Crystal, Space group, System, Theory, Remark, Result
Pd(111) slab with a single Si-for-Pd substitution at 4.5 Å depth, -, -, rev-vdW-DF2, -, height of the silicon atom over the uppermost atoms of the pristine surface -4.49 Å; deviation of the silicon atom from the regular lattice position 0.02 Å; closest silicon–palladium contact distance 2.65 Å; QTAIM charge of Si 0.70 e; maximum displacement of the host atoms 0.09 Å
clean (100)-oriented TiN surface, -, "reaction HfCp(OMe)3 → Hf(C5H5)(OMe)2* + OMe* (HfCp(OMe)3 = (cyclopentadienyl)trimethoxohafnium), lateral cell area: 1.16 nm²", RPBE//r2SCAN+rVV10, r2SCAN+rVV10 missed its lab check on barriers; crowded by its periodic images, energy barrier with respect to the adsorbed state 1.22 eV; ΔETS (vs. separated reactants) 1.01 eV
clean Ru(0001), -, "dicarbonyl(cyclopentadienyl)cobalt adsorbed on a full inhibitor layer of aniline (bound by aniline → C6H6N* + ½ H2; 1.9 per nm²), 1.57 nm² surface unit cell, gas-phase pressure of 10 Pa", transition-state theory on rev-vdW-DF2//r2SCAN+rVV10, not checked against measurements; with estimated vibrations, "log10 θeq of the intact molecule at 250 °C, neglecting reactions 0.0"
zinc-blende GeSi, F-43m, I on Ge's site, HSE06, -, ZPL position for electron capture by a center of charge +2 0.75 eV; structural relaxation energy after a defect of charge +2 captures an electron 0.03 eV; emission peak energy for radiative electron capture in charge state +2 0.72 eV; full width at half maximum of the emission band at 300 K for electron capture at charge +2 0.10 eV
platinum thallium silicide (Pt5TlSi), P4/mmm, relaxed using the r2SCAN functional, r2SCAN + SOC, -, Fermi velocity averaged over the Fermi surface 5.33 ×10⁵ m/s
amorphous ternary oxide containing gallium and zinc in a mole ratio of 5 to 1, -, "O atom (bonded to 3 Ga; 2.50 Å from the defect) at an O vacancy holding two H (charge 0; as two H on metals; the missing O was bonded to 3 Ga; nearest metals Ga at 1.6 Å, Ga at 2.0 Å, Ga at 2.1 Å, Ga at 3.5 Å and Ga at 3.5 Å)", r2SCAN, not checked against measurements; a learned potential made the glass; with the core hole its sign may differ, O 1s XPS binding energy shift (initial-state approximation) referenced to the mean of all O sites in the defect-free film 0.11 eV; defect-induced initial-state shift in the O 1s binding energy of the same atom -0.31 eV
the gas-phase silylation Ru(acac)2(CO)2 + Si2H6 → Ru(SiH3)(acac)(CO)2 + SiH3OC(CH3)(CHC(CH3)(O)), -, acac: acetylacetonate, transition-state theory with Eckart tunneling on PW6B95-D3(BJ)//ωB97X-D3(BJ), "not checked against measurements; part of the path wasn't followed, so the barrier may be higher; a far lower saddle may exist", log10 of the high-pressure-limit rate constant (cm³ molecule⁻¹ s⁻¹) at 100 °C -33.5; log10 of the high-pressure-limit rate constant (cm³ molecule⁻¹ s⁻¹) at 200 °C -29.6; log10 of the high-pressure-limit rate constant (cm³ molecule⁻¹ s⁻¹) at 300 °C -27.1; log10 of the high-pressure-limit rate constant (cm³ molecule⁻¹ s⁻¹) at 400 °C -25.3
clean Mo(110), -, "Mo(C6H6)2 adsorbed on a full inhibitor layer of acetylacetone (enol) (bound by Hacac → C5H7O2* + ½ H2; 3.3 per nm²), less one molecule per cell,, 1.54 nm² surface unit cell, gas-phase pressure of 10 Pa", transition-state theory on rev-vdW-DF2//r2SCAN+rVV10, not checked against measurements; a structure isn't fully relaxed; with estimated vibrations, "log10 θeq of the intact molecule at 250 °C, neglecting reactions -6.8"
tantalum carbide (TaC), Fm-3m, Ni(i) center, RPBE on r2SCAN geometries, not checked against measurements, E_sol(Ni) vs. bulk Ni 4.67 eV
amorphous ternary oxide containing indium and gallium in a mole ratio of 1 to 1, -, "O atom (bonded to 2 In and 1 Ga; 2.49 Å from the defect) at an O vacancy holding one H (charge +1; as H on metal; the missing O was bonded to 2 In and 2 Ga; nearest metals In at 2.2 Å, Ga at 2.4 Å, Ga at 2.4 Å, In at 2.8 Å and Ga at 3.4 Å)", LAK on r2SCAN geometries, such values missed their lab check; a learned potential made the glass, C_Q(¹⁷O) 4.96 MHz
self-trapped holes (a peroxide at charge +2) in amorphous Ga2O3, -, "on atoms within a few Å of an O site at the top of the valence band, originally bonded to Ga at 1.84 Å, Ga at 1.90 Å", DD-PBE0, "a learned potential made the glass; not checked against measurements, and a related check on crystals missed; a single hole may be bound too weakly; one site in one model; includes a lasting rearrangement of the glass", transition level ε(1+/2+) measured down from the CBM 2.94 eV; transition level ε(0/1+) measured down from the CBM 2.92 eV; transition level ε(1+/2+) measured from the VBM 1.79 eV; transition level ε(0/1+) measured from the VBM 1.81 eV
Al diffusion along the Σ5 (210)[001] symmetric tilt grain boundary in fcc Cu, -, -, RPBE, the same calculation in r2SCAN missed its lab check, E_seg relative to the most stable bulk Cu site (negative = bound) -0.09 eV
3L WSe2 (AbA/BcB/CbC), -, "stacking sequence read from the bottom up, capital letters denote anions", rev-vdW-DF2, not checked against measurements, valence band edge referenced to the upper vacuum level -5.148 eV; vacuum-aligned CBM (top-side vacuum reference) -3.991 eV
antipolar orthorhombic Pbca ZrO2 with a samarium cation fraction of 12.5% and a compensating oxygen-vacancy concentration of 3.12% of O sites, -, "zero external stress, random alloy modelled by one Zr28Sm4O62 SQS", r2SCAN, not checked against measurements, smallest of the three pseudocubic lattice parameters 5.124 Å; intermediate pseudocubic lattice parameter 5.175 Å; longest cell edge in the pseudocubic setting 5.269 Å
Y in place of Al at the 180° domain wall on (10-10) in wurtzite AlN, -, "the zigzag inversion boundary IDB*, charge 0, one defect per 93 Å² of wall, wall moving held flat", r2SCAN+rVV10, not checked against measurements, "energy barrier for the DW to step through the point defect, easy direction of motion 3.250 eV; harder-direction activation barrier for a domain-wall step across the defect 3.400 eV; largest overall uphill energy for the domain wall to get past the defect, easier of the two directions 3.339 eV; Ea for domain-wall motion past the defect (overall, hard direction) 3.400 eV; energy barrier for moving the defect-free domain wall over the same wall area 3.109 eV"
the gas-phase dissociative electron attachment e⁻ + GaMe(NH3) → Ga(NH3) + CH3⁻, -, -, ωB97M-V//ωB97X-D3(BJ), not checked against measurements, thermochemical threshold at 0 K 2.59 eV
elementary step CHC* + O* → C2* + OH* on Ni(111), -, -, harmonic transition-state theory on optB88-vdW//rev-vdW-DF2, the same calculation in rev-vdW-DF2 missed its lab check on barriers, "log10 of the forward rate constant in s⁻¹ at 200 °C, per site at unit coverages -2.6; log10 of the forward rate constant in s⁻¹ at 300 °C, per site at unit coverages 0.2; log10 of the forward rate constant in s⁻¹ at 400 °C, per site at unit coverages 2.2; log10 of the reverse rate constant in s⁻¹ at 300 °C, per site at unit coverages 6.2"
gaseous MoFCl2⁺, -, "triplet, cation of: dichlorofluoromolybdenum", r2SCAN-D4//ωB97X-D3(BJ), "the singlet is spin-contaminated, so the true gap is probably about twice this", relative electronic energy of the singlet (triplet = 0) 0.22 eV
acid dissociation [TiOCl2(H2O)3] ⇌ [TiOCl2(OH)(H2O)2]⁻ + H⁺ in water, -, -, ωB97M-V/C-PCM//B3LYP-D4 with no outer waters and a literature proton hydration energy, the same calculation in ωB97M-V/SMD missed its lab check; a structure keeps a stray imaginary mode, "dissociation constant (pKa, 25 °C) -0.6"
gas-phase reaction Sb(OEt)3 + NH3 → Sb(NH2)(OEt)2 + EtOH, -, -, ωB97M-V//PBE0-D3(BJ), not checked against measurements, reaction enthalpy at 298 K 34.7 kJ/mol; Gibbs energy change on reaction at 298 K and 1 bar 26 kJ/mol; Gibbs energy change on reaction at 500 K and 1 bar 17 kJ/mol; Gibbs energy change on reaction at 700 K and 1 bar 8 kJ/mol
H-loss channel forming GeHCl⁻ in DEA to gaseous GeH2Cl, -, -, ωB97M-V//ωB97X-D3(BJ), not checked against measurements, thermochemical threshold at 0 K 0.60 eV
gas-phase ion-pair formation e⁻ + GaMe(NiPr2) → Ga(NiPr2)⁺ + CH3⁻ + e⁻, -, -, r2SCAN-D4//ωB97X-D3(BJ), not checked against measurements, thermochemical threshold at 0 K 8.15 eV
hafnium nitride (HfN), Fm-3m, "randomly distributed substitutional O on N sites, 2.9 defects per 100 lattice sites, i.e. 6% of the N sublattice, static lattice, directionally averaged", r2SCAN + Kubo-Greenwood on PBEsol geometries, not checked against measurements, ρ0 9.1 micro-ohm cm; residual resistivity per unit defect concentration 3.2 μΩ cm per % of sites
reaction SiCl* + H* → HCl* + Si* on Si-terminated MnP-type RhSi(011) (axes b < a < c), -, -, r2SCAN+rVV10//rev-vdW-DF2, the same calculation in rev-vdW-DF2 missed its lab check, "ETS − EIS, with the reactants adsorbed separately as the initial state 1.58 eV"